DFT results

Sr2Mg2Ag4AlIn3 in Cm | r²SCAN | density of states within about 0.4 eV of the Fermi level: 0.382 states/eV per atom | highest zone-centre vibration of the computed cell: 253.9 cm⁻¹ | energy of mixing from SrMgAg2In2 and SrMgAg2Al2 in the P-3m1 structure: 2.390 meV/atom
Mg2AgZn3 in R-3m | HSE | density of states within about 0.4 eV of the Fermi level: 0.218 states/eV per atom
MnCu in P4/mmm, with the lattice vectors of MnPd | PBEsol+SOC | density of states within about 0.4 eV of the Fermi level: 0.689 states/eV per atom | largest spin moment on one atom: 3.598 μB | largest orbital moment on one atom, in size: 0.015 μB
Ti2MoAlC2 in P63mc | r2SCAN+SOC | density of states within about 0.4 eV of the Fermi level: 0.339 states/eV per atom
Ge7Si3C4 in R3m | GGA-PBEsol | density of states within about 0.4 eV of the Fermi level: 0.187 states/eV per atom
InScO2 in C2/m | AM05 | density of states within about 0.4 eV of the Fermi level: 0.321 states/eV per atom
Sr2Ni2In5Sn in C2 | r²SCAN | density of states within about 0.4 eV of the Fermi level: 0.484 states/eV per atom | highest zone-centre vibration of the computed cell: 220.4 cm⁻¹
SnSb3 in Pmm2 | r²SCAN | density of states within about 0.4 eV of the Fermi level: 0.409 states/eV per atom
ZrSn3Te5Se3 in P1 | OFR2 | density of states within about 0.4 eV of the Fermi level: 0.501 states/eV per atom
Zr3CuAu2Ga3Sn3 in P-1 | HISS | density of states within about 0.4 eV of the Fermi level: 0.297 states/eV per atom
HfGaSb in P4/nmm | LDA | density of states within about 0.4 eV of the Fermi level: 0.726 states/eV per atom
SrIrZn2 in Cm | r²SCAN | density of states within about 0.4 eV of the Fermi level: 0.462 states/eV per atom
YMnRuGe2 in F222 | GGA-PBEsol | density of states within about 0.4 eV of the Fermi level: 0.462 states/eV per atom | spin polarisation near the Fermi level: -5.49 % | largest spin moment on one atom: 2.697 μB
HfZr3Se6Te2 in P3m1, -1.5% biaxial strain parallel to (0001) | HSEsol | density of states within about 0.4 eV of the Fermi level: 0.151 states/eV per atom
Pt2Ni4Al3Ge3 in I4/mmm | AM05 | density of states within about 0.4 eV of the Fermi level: 0.388 states/eV per atom
V3Cr2W7 in Immm | rev-vdW-DF2 | density of states within about 0.4 eV of the Fermi level: 0.533 states/eV per atom
ZrSn3Se8 in P2/m | r²SCAN | density of states within about 0.4 eV of the Fermi level: 0.234 states/eV per atom
O3-NaTiO2 | GGA-PBEsol | density of states within about 0.4 eV of the Fermi level: 0.475 states/eV per atom
Hg2SiGeTe2 in Pm | HSE | density of states within about 0.4 eV of the Fermi level: 0.252 states/eV per atom
CaEuSn4 in P2/m | GGA-PBEsol | density of states within about 0.4 eV of the Fermi level: 0.882 states/eV per atom | spin polarisation near the Fermi level: 81.75 % | highest zone-centre vibration of the computed cell: 173.7 cm⁻¹ | largest spin moment on one atom: 6.877 μB | energy of mixing from CaSn2 and EuSn2 in the P-3m1 structure: 3.716 meV/atom
La6AsP3Se2 in C2, +1.6% biaxial strain parallel to (100) | HISS+SOC | density of states within about 0.4 eV of the Fermi level: 0.271 states/eV per atom | energy relative to the unstrained cell: 5.828 meV/atom | mean in-plane stress, positive in tension: 2.050 GPa
TiCrRu5Ir in Amm2 | r²SCAN | density of states within about 0.4 eV of the Fermi level: 0.993 states/eV per atom | highest zone-centre vibration of the computed cell: 240.6 cm⁻¹
TaRh2Al3 in P4/mmm | r2SCAN+rVV10+SOC | density of states within about 0.4 eV of the Fermi level: 0.327 states/eV per atom
HfRu2TiO8 in Cmm2 | LDA | density of states within about 0.4 eV of the Fermi level: 0.454 states/eV per atom
Ti4ZrV3C4 in R3m | AM05 | density of states within about 0.4 eV of the Fermi level: 0.808 states/eV per atom
TaPt2 in Cmcm | HSE | density of states within about 0.4 eV of the Fermi level: 0.277 states/eV per atom
TiCoAl2 in Cmmm | GGA-PBEsol (remark: doubtful: it relaxed to a cell whose proportions differ from the given one's by over 8%) | density of states within about 0.4 eV of the Fermi level: 0.753 states/eV per atom
ZrNb2ReS8 in P3m1, -0.8% biaxial strain parallel to (0001) | vdW-DF | density of states within about 0.4 eV of the Fermi level: 0.612 states/eV per atom
Ca2ReNi2 in C2/m, with the lattice vectors of Ca2MnNi2 | r²SCAN | density of states within about 0.4 eV of the Fermi level: 0.866 states/eV per atom | highest zone-centre vibration of the computed cell: 238.4 cm⁻¹
Hf2PdAu3 in P4mm | HISS | density of states within about 0.4 eV of the Fermi level: 0.177 states/eV per atom
RhPb2 in Fm-3m | LDA (VWN) (remark: doubtful) | density of states within about 0.4 eV of the Fermi level: 0.573 states/eV per atom
TaNb2Co6Cu3 in Immm | GGA-PBEsol | density of states within about 0.4 eV of the Fermi level: 0.576 states/eV per atom | shear modulus (Hill average): 58.99 GPa | Young's modulus (Hill average): 163.4 GPa | highest zone-centre vibration of the computed cell: 266.5 cm⁻¹ | energy of mixing from NbCo2Cu and TaCo2Cu in the Fm-3m structure: 0.074 meV/atom | Poisson's ratio (Hill average): 0.385